DFT results

Compound & Symmetry & Method & Result \\
\hline
InCsSe$_{2}$ & C2/c, monoclinic & r²SCAN+rVV10 & mean Bader charge on cesium atoms 0.81 e; mean Bader charge on indium atoms 1.12 e; mean Bader charge on selenium atoms -0.96 e \\
Bi$_{2}$MgCa & I4/mmm, tetragonal & r²SCAN+rVV10 & mean Bader charge on calcium atoms 1.41 e; mean Bader charge on magnesium atoms 1.49 e; mean Bader charge on bismuth atoms -1.45 e \\